PBEsol+DMFT run on Ti₄GeC₂Sb (#187) finished: maximum PM-phase persistent d-shell moment = 0.095 μB, instantaneous d-shell moment (maximum over sites) = 1.583 μB, effective mass enhancement = 1.111
PBEsol+DMFT run on WMoS₄ (#187), [112̄0] axis strained uniaxially by -2% finished: maximum PM-phase persistent d-shell moment = 0.000 μB, instantaneous d-shell moment (maximum over sites) = 1.722 μB
PBEsol+DMFT run on VRuPtAu (#47) finished: maximum PM-phase persistent d-shell moment = 0.713 μB, instantaneous d-shell moment (maximum over sites) = 1.997 μB, effective mass enhancement = 1.529
PBEsol+DMFT run on L10 MnPd (#123) finished: maximum PM-phase persistent d-shell moment = 3.967 μB, instantaneous d-shell moment (maximum over sites) = 4.050 μB
PBEsol+DMFT run on MoOBr2I2 (C2/m), -0.75% biaxial strain in the (001) plane finished: maximum PM-phase persistent d-shell moment = 0.208 μB, instantaneous d-shell moment (maximum over sites) = 1.725 μB, effective mass enhancement = 1.104
PBEsol+DMFT run on Co₂STe (#115) finished: maximum PM-phase persistent d-shell moment = 0.230 μB, instantaneous d-shell moment (maximum over sites) = 1.440 μB, effective mass enhancement = 1.491
PBEsol+DMFT run on β-Ti₃Au (#223) finished: maximum PM-phase persistent d-shell moment = 0.197 μB, instantaneous d-shell moment (maximum over sites) = 1.665 μB, effective mass enhancement = 1.225
PBEsol+DMFT run on WCo₅ (#189), fixed CuCo₅ cell finished: maximum PM-phase persistent d-shell moment = 0.343 μB, instantaneous d-shell moment (maximum over sites) = 1.499 μB, effective mass enhancement = 1.599
PBEsol+DMFT run on L12 TiPt₃ (#221), [111] axis strained uniaxially by -2% finished: maximum PM-phase persistent d-shell moment = 0.093 μB, instantaneous d-shell moment (maximum over sites) = 1.555 μB, effective mass enhancement = 1.075
PBEsol+DMFT run on TiPt₅P (#123), shear strain of +2.25% between the [110] and [001] directions finished: maximum PM-phase persistent d-shell moment = 0.212 μB, instantaneous d-shell moment (maximum over sites) = 1.562 μB, effective mass enhancement = 1.108
PBEsol+DMFT run on AgMnO₂ (#12), -1% equibiaxial strain in (100) (remark: not the ground state) finished: maximum PM-phase persistent d-shell moment = 3.891 μB, instantaneous d-shell moment (maximum over sites) = 3.970 μB
PBEsol+DMFT run on Ni₂Ge (#194), -1% equibiaxial strain in (112̄0) finished: maximum PM-phase persistent d-shell moment = 0.081 μB, instantaneous d-shell moment (maximum over sites) = 0.993 μB, effective mass enhancement = 1.344
PBEsol+DMFT run on La₂Co₄SbAs₃ (#38) finished: maximum PM-phase persistent d-shell moment = 0.509 μB, instantaneous d-shell moment (maximum over sites) = 1.436 μB, effective mass enhancement = 1.884
PBEsol+DMFT run on YV₂Ga₂ (#139), 5 GPa finished: maximum PM-phase persistent d-shell moment = 0.545 μB, instantaneous d-shell moment (maximum over sites) = 2.003 μB, effective mass enhancement = 1.488
PBEsol+DMFT run on Ca₂CoO₃ (#164), fixed Ca₂MnO₃ cell finished: maximum PM-phase persistent d-shell moment = 2.901 μB, instantaneous d-shell moment (maximum over sites) = 2.920 μB
PBEsol+DMFT run on CrCuSe₄ (#10), fixed CrAuSe₄ cell finished: maximum PM-phase persistent d-shell moment = 3.246 μB, instantaneous d-shell moment (maximum over sites) = 3.473 μB
PBEsol+DMFT run on Co5Al (Cmmm) finished: maximum PM-phase persistent d-shell moment = 0.705 μB, instantaneous d-shell moment (maximum over sites) = 1.581 μB, effective mass enhancement = 2.228
PBEsol+DMFT run on marcasite-type RuN₂ finished: maximum PM-phase persistent d-shell moment = 0.115 μB, instantaneous d-shell moment (maximum over sites) = 1.465 μB, effective mass enhancement = 1.183
PBEsol+DMFT run on TiSiO₄ (#82), +3% equibiaxial strain in (001) finished: maximum PM-phase persistent d-shell moment = 0.000 μB, instantaneous d-shell moment (maximum over sites) = 1.198 μB
PBEsol+DMFT run on Ti₂TaMo₃ (#99) finished: maximum PM-phase persistent d-shell moment = 0.141 μB, instantaneous d-shell moment (maximum over sites) = 1.757 μB, effective mass enhancement = 1.106
PBEsol+DMFT run on KNaLiVSe₄ (#82) finished: maximum PM-phase persistent d-shell moment = 0.044 μB, instantaneous d-shell moment (maximum over sites) = 1.715 μB
PBEsol+DMFT run on ZrWVN₂ (#9) finished: maximum PM-phase persistent d-shell moment = 0.263 μB, instantaneous d-shell moment (maximum over sites) = 1.808 μB, effective mass enhancement = 1.216
PBEsol+DMFT run on beta-MoB₂ finished: maximum PM-phase persistent d-shell moment = 0.082 μB, instantaneous d-shell moment (maximum over sites) = 1.721 μB, effective mass enhancement = 1.074
PBEsol+DMFT run on HfW₂NbSi₄ (#25) finished: maximum PM-phase persistent d-shell moment = 0.089 μB, instantaneous d-shell moment (maximum over sites) = 1.719 μB, effective mass enhancement = 1.027
PBEsol+DMFT run on Mo₂O₂IBr₃ (#1) finished: maximum PM-phase persistent d-shell moment = 1.110 μB, instantaneous d-shell moment (maximum over sites) = 1.974 μB, effective mass enhancement = 2.411
PBEsol+DMFT run on FeNiP (P-62m) finished: maximum PM-phase persistent d-shell moment = 1.170 μB, instantaneous d-shell moment (maximum over sites) = 2.029 μB, effective mass enhancement = 2.788
PBEsol+DMFT run on NbSiC2 (R3m) finished: maximum PM-phase persistent d-shell moment = 0.066 μB, instantaneous d-shell moment (maximum over sites) = 1.627 μB, effective mass enhancement = 1.059
PBEsol+DMFT run on Cr₇Ir (#139) finished: maximum PM-phase persistent d-shell moment = 0.592 μB, instantaneous d-shell moment (maximum over sites) = 2.189 μB, effective mass enhancement = 1.517
PBEsol+DMFT run on Y₃RhAl₃Sn₂ (#189) finished: maximum PM-phase persistent d-shell moment = 0.046 μB, instantaneous d-shell moment (maximum over sites) = 1.177 μB, effective mass enhancement = 1.012
PBEsol+DMFT run on Ta₃W₂V (#123) finished: maximum PM-phase persistent d-shell moment = 0.530 μB, instantaneous d-shell moment (maximum over sites) = 1.930 μB, effective mass enhancement = 1.189
PBEsol+DMFT run on MgTiAg4 (Cmmm) finished: maximum PM-phase persistent d-shell moment = 0.307 μB, instantaneous d-shell moment (maximum over sites) = 1.748 μB, effective mass enhancement = 1.212
PBEsol+DMFT run on LaRuAsO (P4/nmm) finished: maximum PM-phase persistent d-shell moment = 0.089 μB, instantaneous d-shell moment (maximum over sites) = 1.477 μB, effective mass enhancement = 1.141